{"formula": "a shorted capacitor of polar (Pca21) Hf0.5Zr0.5O2 (001) between Mo(110) electrodes", "case": "8 cation planes thick, ordered alloy, bcc Mo strained to fit the film, single domain, polarization counted from cubic fluorite, with Si in place of all the outermost cations at its top interface", "xc": "TASK on r2SCAN+rVV10 geometries", "remark": "not checked against measurements; an interface reacted; such voltages were far off in lab checks, mostly with the wrong sign", "V_built-in (top-electrode minus bottom-electrode electron barrier, zero electric displacement) [V]": -0.40}